Simulation summary

compound	case	functional	remark	result
4H-polytype SiC(000-1) otherwise covered by H	reaction Si2H6(g) → SiH3* + SiH3* (dissociative adsorption) at two neighbouring top atoms (bare C and bare C), surface cell area 0.98 nm²	r²SCAN+rVV10	-	interatomic distance of the shorter of the two new Si-C bonds after the reaction 1.87 Å; newly formed Si-C bond length in the product (longer of two) 1.87 Å
OH-terminated amorphous SiO2 (4.1 OH nm⁻²)	etch step (*O)3SiF + CF2(g) → (*O)2SiF-CF2-*O (CF2 inserting into the Si-O back bond), initial bond lengths at the reacting Si: Si–F 1.58, Si–O 1.60, 1.61 and 1.63 Å, cleaved bond 1.60 Å, 1.45 nm² supercell	r²SCAN+rVV10	one patch of a glass that a learned potential made; one site of one small amorphous model; the reference surface relaxed to a lower form; the surface is metastable, as it has a lower form	length of the new silicon–carbon bond in the reaction product 1.89 Å; length of the new oxygen–carbon bond in the reaction product 1.37 Å